Simulation summary

Compound & Space group & Case & Theory & Remark & Result \\
\hline
Mo & Im-3m & pair of off-center substitutional F atoms on Mo sites, 108-site supercell, 2.30 Å apart on lattice sites 3.15 Å apart, 2 shared host neighbours, one F beside 4 Mo, the other beside 5 Mo & PBEsol on rescaled r2SCAN geometries & the same calculation in r2SCAN missed its lab check on indium's pairs in Cu and Ag; may include binding to the vacancy beside F; the interaction reaches far, so further shells and periodic images may matter & pair binding energy (positive when binding is favorable) 1.443 eV \\
rutile GeO2 & P42/mnm & As on Ge's site next to interstitial H, charge +1, spin 1/2, about C1 symmetry, nucleus: O with 2 Ge at 1.86 to 1.93 Å and 1 As at 1.91 Å, 1.91 Å from the atom with the most spin & HSE & this charge is never the stable one & ¹⁷O A-tensor eigenvalue of smallest magnitude -79.6 MHz; intermediate-magnitude principal value of the ¹⁷O hyperfine tensor -80.0 MHz; ¹⁷O principal hyperfine coupling constant (largest in magnitude) -134 MHz; core-polarization contribution to the ¹⁷O isotropic hyperfine coupling constant 13.6 MHz \\